Simulation summary

Mo(110) with adsorbed MoO(C6H6) by r²SCAN+rVV10//rev-vdW-DF2 (remark: the same calculation in rev-vdW-DF2 missed its lab check) -> ΔE_f [Mo(s), CH4(g), H2O(g), H2(g) reference] 3.85 eV
CH3CH/MoSi2(110) (tetragonal phase, Mo/Si-terminated) by rev-vdW-DF2 (remark: this method missed its lab check) -> formation energy referenced to gas-phase CH4 and H2 1.16 eV
interstitial H in amorphous In-Ga-Zn oxide (In:Ga:Zn = 10:1:1), mean over 6 sites with 2 In around the hydroxyl's O, Fermi level at the conduction band minimum, against ½H2 by HSE06 (remark: a learned potential made the glass; not checked against measurements) -> E_f (q = +1) -1.40 eV
hydrogen-occupied oxygen vacancy (one H) in a-In-Ga-Zn-O, metal atomic ratio In:Ga:Zn = 1:1:2, averaged over 3 sites coordinated by 1 Ga and 2 Zn, E_F at the CBM, referenced to ½O2 and ½H2 by HSE06 (remark: a learned potential made the glass; not checked against measurements; some of its traps are shallow in r2SCAN, and may ionise in a larger cell) -> E_f (q = -1) 4.77 eV
V_O centre in the near-interface region of the Al2O3/4H-SiC(0001) system, 5.3 Å into the amorphous Al2O3 from interface 2, the C face, (000-1), of 4H-SiC against Al2O3, at a site bonded to 3 Al, Fermi level at the VBM of 4H-SiC, against O2 molecules by r2SCAN (remark: one site in one model; a lower structure may be missing; not checked against measurements) -> E_f (q = +2) 3.19 eV
F_O in a-In2O3, averaged over sites, E_F = CBM, ½F2 and ½O2 references by HSE06 (relaxed in HSE06) (remark: a learned potential made the glass; not checked against measurements; some sites trap no further electrons) -> E_f (q = +1) -1.50 eV
CH3C(CH)NCHCHNC(CH2)CH3 adsorbed on Al/Ni-terminated NiAl(110) by RPBE//rev-vdW-DF2 (remark: the same calculation in rev-vdW-DF2 missed its lab check) -> E_f [CH4(g)/NH3(g)/H2(g) reference] 11.97 eV
SiH3SiH2(ad) on an Ir(111) slab preloaded with 1.9 acac ligands per nm², 1.61 nm² cell, acac: acetylacetonate by rev-vdW-DF2 (remark: this method missed its lab check on clean surfaces; an adsorbed state may be short-lived; only a state on top of the layer, and a chemisorbed one may have been missed) -> formation energy referenced to gas-phase SiH4 and H2 1.41 eV